gas-phase ion-pair formation e⁻ + (SiMe2OMe)2O → CH3OSi(CH3)OSi(CH3)2OCH3⁺ (rearranged) + CH3⁻ + e⁻, parent molecule: 1,3-dimethoxytetramethyldisiloxane; ωB97M-V//ωB97X-D3(BJ) (remark: not checked against measurements); thermochemical threshold at 0 K: 8.72 eV
rutile tin dioxide (P42/mnm, #136), defect pair of Sn-site Ga and H in an interstitial position, defect charge of 0; DFT (r2SCAN) (remark: such values missed their lab check); O 1s EB(defective) − EB(pristine) in the initial-state picture for an atom 3.9 Å from the defect centre: 0.25 eV
hydroxylated w-ZnO(10-10) with terminal OH, bridging OH and H2O coverages of 3.0, 3.0 and 3.0 nm⁻² respectively, band of the Zn-O stretch of OH2 bonded to Zn (mixed with the skeletal bend at Zn bonded to four O; 4 modes per cell), cell area 1.3 nm²; r2SCAN+rVV10 (remark: not checked against measurements); infrared intensity per cell for polarization perpendicular to the surface: 24 km/mol
surface reaction SiF2N(CH3)2_ads → N(CH3)2_ads + SiF2_ads at the Ni/Si-terminated (111) surface of NiSi; optB88-vdW//rev-vdW-DF2 (remark: the same calculation in rev-vdW-DF2 missed its lab check); activation barrier relative to the adsorbed reactant: 0.84 eV